First-principles data

H-passivated InN(0001) (2×2) surface with N adatoms, reaction Mg(C5H5)2(g) + H* → MgC5H5* + C5H6(g) (exchange with a surface group; the molecule's C atom bonds to the surface group's H atom, and the rest of the molecule stays on the surface) at a surface N adatom, 1.30 nm² slab cell
functional: HSE06-D3(BJ)//r2SCAN+rVV10
remark: not checked against measurements; a barrierless path may exist; a higher saddle may lie on the way; the saddle covers only a later part of the step; the saddle covers only part of the step
reverse activation energy from the adsorbed products: 0.36 eV

adsorbate-free wurtzite-type ZnO(10-10), etch step SF4(g) → F (on 2 Zn) + SF3 (on 1 O) (SF4 breaking its S-F bond), periodic slab with a lateral area of 1.34 nm²
functional: rev-vdW-DF2//r2SCAN+rVV10
remark: not checked against measurements; a barrierless path may exist; the path starts from an adduct; the saddle covers only a later part of the step; the saddle covers only part of the step
Ea,rev: 0.01 eV

a regular C-O bond near the interface of SiO2 on 4H-SiC(1-100), 0.4 Å into the amorphous SiO2 from interface 1, total charge 0, reaction: C-O + H2O → C-OH + H-O
functional: r2SCAN+rVV10
remark: one path at one site in one model; may include a change elsewhere in the stack; the products have a lower arrangement; not checked against measurements
Ea,rev: 1.30 eV

regular O atom near the interface of HfO2 on Si(001), 1.2 Å into the amorphous HfO2 from interface 2, the lower (001) face of Si against HfO2, total charge +1, reaction: H in a bond of the channel → H on the interface's O
functional: r²SCAN
remark: one path at one site in one model; not checked against measurements
Ea,rev: 1.76 eV

SiO2 layer on Si(001), Si dangling bond (backed by three Si, a centre of the Pb family) near the interface, 0.9 Å into the Si from interface 1, total charge 0, reaction: Si• + H2 → Si-H + H
functional: RPBE
remark: one path at one site in one model; the released atom ends up bonded, not free; the products have a lower arrangement; the same calculation in HSE06 missed its lab check
Ea,rev: 0.14 eV
energy of reaction (final minus initial state): 0.24 eV

Si dangling bond backed by three Si atoms near the interface of SiO2 on Si0.75Ge0.25(001) under strain to Si, 0.8 Å into the Si0.75Ge0.25 from interface 2, total charge +1, reaction: Si-H → bare Si + H on a nearby anion
functional: r²SCAN
remark: one path at one site in one model; the same calculation in HSE06 missed its lab check
Ea,rev: 0.00 eV

dimer-reconstructed Si(100)-(2×1) surface with each dimer atom capped by one Cl, etch step (*Ge)(*Si)(*SiCl)SiCl + Cl(g) → (*Si)(*SiCl)SiCl2 + *Ge• (Cl• breaking the Si-Ge back bond, from the Si side; Ge in place of one of the site's Si neighbours), lateral cell area of 1.18 nm²
functional: rev-vdW-DF2//r2SCAN+rVV10
remark: r2SCAN+rVV10 missed its lab check on barriers; its electronic state is in doubt; other bonds change too; semilocal DFT tends to lower or remove radicals' barriers; the etchant has already bound at the start; the path was followed in a higher electronic state; the saddle covers only part of the step; the saddle may be that of another motion
reverse reaction barrier: 1.27 eV

regular Hf-O bond near the interface of an amorphous HfO2 film on monolayer MoS2, 2.1 Å into the amorphous HfO2 from interface 1, total charge 0, reaction: Hf-O + HF → Hf-F + H-O
functional: HISS
remark: one path at one site in one model; a doubtful saddle; no saddle lies above both ends; not checked against measurements
Ea,rev: 1.41 eV